Calculated properties

Ca4Ag3In in Pmm2 / DFT-r2SCAN / mean Bader charge (Ca): 1.34 e / mean Bader charge (Ag): -1.35 e / mean Bader charge (In): -1.32 e
In8Zn3Ba3 in Immm / DFT-r2SCAN / mean Bader charge (Ba): 1.17 e / mean Bader charge (Zn): -0.21 e / mean Bader charge (In): -0.36 e
Hg2Co2SF6 in Fd-3m / r²SCAN+U / magnetic moment: 0.00 μB/atom
ordered ZnSe0.8S0.2 in R3m / DFT-r2SCAN / mean Bader basin volume (Zn): 14.3 Å³ / mean Bader basin volume (Se): 30.4 Å³ / mean Bader basin volume (S): 27.7 Å³